Computed values

RPBE at r2SCAN's lattice gives a defect pair of Si substituting for Ga and Zn substituting for Ga in zinc-blende GaAs (charge 0, Cs symmetry, local vibrational mode: the 2nd highest of 3) a vibrational wavenumber in the harmonic approximation using a cell with 64 sites and a single k point of 375 1/cm.
DFT-PBEsol predicts that the band of the C-H stretch of CH bonded to two C and Mo (one mode per cell) at the reacting site before the step C5H5* + H* → CpH (earlier: CpH dissociates at a bond to H) on clean (110) surface of molybdenum (simulation cell of 1.1 nm²) (remark: such values missed their lab check in r2SCAN+rVV10) has a harmonic vibrational frequency of 3126 1/cm.
DFT-PBEsol predicts that the band of the symmetric C-H stretch of CH3 bonded to Si (2 modes per cell) at the reacting site after the step O-H* + SiMe3(OEt) → O-SiMe2(OEt)* + CH4 on α-cristobalite SiO2(101) with 4.9 single silanols per nm² (1.6 nm² cell) (remark: such values missed their lab check in r2SCAN+rVV10; the product may have lower forms) has a harmonic vibrational frequency (intensity-weighted average) of 2952 1/cm.
r2SCAN+rVV10 gives the band of the C-O stretch of CO bonded to three Rh (one mode per cell) at the reacting site after the step CoCp(CO)2 → Co(C5H5)(CO)* + CO* on clean (111) surface of rhodium (simulation cell of 1.0 nm²) (remark: such values missed their lab check in r2SCAN+rVV10; the product may have lower forms) a harmonic vibrational frequency of 1744 1/cm and a harmonic wavenumber after deuteration (H → D) of 1744 1/cm.
DFT-PBEsol predicts that the band of the bend of NH bonded to two Si (mixed with the antisymmetric Si-N stretch of NH bonded to two Si; the higher in wavenumber of 2 such; one mode per cell) at the reacting site before the step N-HfCl(NH2)2* + NH3 → N-Hf(NH2)3* + HCl (earlier: HfCl4 binds at N-H and loses Cl as HCl, then NH3 replaces the grafted group's Cl with NH2, releasing HCl (twice)) on β-Si3N4(0001) surface terminated with 6.0 NH2 and 6.0 NH per nm² (simulation cell of 1.5 nm²) (remark: such values missed their lab check in r2SCAN+rVV10) has a harmonic vibrational frequency of 1117 1/cm.
rev-vdW-DF2 predicts that the band of the bend of OH bonded to two Al and Ru (the 3rd highest in wavenumber of 3 such; 2 modes per cell) at the reacting site after the step O-H* + Ru(EtCp)2 → O-Ru(EtCp)* + EtCpH on hydroxylated α-Al2O3(0001), with 15.3 bridging OH per nm² (1.4 nm² cell) (remark: such values missed their lab check in r2SCAN+rVV10; the product may have lower forms) has a harmonic vibrational frequency (intensity-weighted average) of 861 1/cm.
DFT-r2SCAN predicts that a defect pair of Al substituting for La and Ge substituting for La in A-type La2O3 (charge -3, at a 4-fold site of O, C1 symmetry, local vibrational mode: the 3rd highest of 4) (remark: its lab check passed, but had no case like this) has a harmonic frequency of 665 1/cm.
DFT-r2SCAN predicts that a defect pair of C substituting for O and C substituting for O in hafnium zirconium oxide (HfZrO4) in Pc (polar orthorhombic phase, Hf and Zr in alternate (001) planes, charge +4, at a 4-fold site of O, C1 symmetry, local vibrational mode: the highest of 4, shared by the defect's C and C) (remark: its lab check passed, but had no case like this; the structure may be metastable in r2SCAN) has a harmonic frequency of 1498 1/cm and a harmonic LVM frequency ω of the doubly ¹³C-labeled defect (both ¹²C replaced) of 1440 1/cm.